DFT results

Compound; Space group; Theory; Volume per atom [Å³ per atom]
NbVC; P3m1; optB86b-vdW; 12.5